Calculations on Y3BiS6 in P21/m, No. 11 with r²SCAN yield an E(VB) − E(VB−1) of 0.05 eV.